compound & symmetry & system & functional & result \\
\hline
LiNbO3-type MgSnO$_{3}$ & - & - & the Bethe-Salpeter equation (on r2SCAN's bands) & E$_{b}$^BSE (lowest singlet exciton) 0.327 eV; energy of the first bright exciton relative to the lowest singlet exciton 0.000 meV; total oscillator strength of the first bright excitonic transition 0.50 per nm³; oscillator strength of the first bright exciton along its strongest polarization direction 0.7 per nm³ \\
sulvanite-type Cu$_{3}$TaS$_{4}$ & P$\bar{4}$3m, No. 215 & gap: HSE06 & the Bethe-Salpeter equation (on r2SCAN's bands) & E$_{b}$^BSE (lowest singlet exciton) 0.488 eV; energy of the first bright exciton relative to the lowest singlet exciton 173 meV; energy of the first non-dark singlet exciton relative to the lowest singlet 51 meV; exciton singlet–triplet splitting 199.5 meV \\
ordered ZnZr$_{0.5}$Ti$_{0.5}$N$_{2}$ & Pm, No. 6 & - & the Bethe-Salpeter equation (on r2SCAN's bands) & E$_{b}$^BSE (lowest singlet exciton) 0.106 eV; energy of the first bright exciton relative to the lowest singlet exciton 100 meV; energy of the first non-dark singlet exciton relative to the lowest singlet 0.000 meV; exciton singlet–triplet splitting 6.2 meV \\
ScAlO$_{3}$ perovskite & Pnma, No. 62 & gap: HSE06 & the Bethe-Salpeter equation (on r2SCAN's bands) & E$_{b}$^BSE (lowest singlet exciton) 0.888 eV; energy of the first bright exciton relative to the lowest singlet exciton 120 meV; energy of the first non-dark singlet exciton relative to the lowest singlet 120 meV; total oscillator strength of the first bright excitonic transition 0.41 per nm³; oscillator strength of the first bright exciton along its strongest polarization direction 1.2 per nm³; exciton singlet–triplet splitting 70.9 meV \\
LiAlS$_{2}$ & F$\bar{4}$3m, No. 216 & gap: HSE06 & the Bethe-Salpeter equation (on r2SCAN's bands) & E$_{b}$^BSE (lowest singlet exciton) 0.245 eV; exciton singlet–triplet splitting 2.0 meV \\
Na$_{3}$AuS$_{2}$ & R$\bar{3}$c, No. 167 & gap: HSE06 & the Bethe-Salpeter equation (on r2SCAN's bands) & E$_{b}$^BSE (lowest singlet exciton) 0.857 eV; energy of the first bright exciton relative to the lowest singlet exciton 215 meV; energy of the first non-dark singlet exciton relative to the lowest singlet 215 meV; total oscillator strength of the first bright excitonic transition 0.13 per nm³; oscillator strength of the first bright exciton along its strongest polarization direction 0.2 per nm³; exciton singlet–triplet splitting 322.2 meV \\
BaHgO$_{2}$ & R$\bar{3}$m, No. 166 & gap: HSE06 & the Bethe-Salpeter equation (on r2SCAN's bands) & E$_{b}$^BSE (lowest singlet exciton) 1.095 eV; energy of the first non-dark singlet exciton relative to the lowest singlet 160 meV; exciton singlet–triplet splitting 431.5 meV \\
trigonal Y$_{2}$O$_{2}$S & - & gap: G0W0 & the Bethe-Salpeter equation (on r2SCAN's bands) & E$_{b}$^BSE (lowest singlet exciton) 0.322 eV; energy of the first bright exciton relative to the lowest singlet exciton 0.000 meV; exciton singlet–triplet splitting 43.9 meV \\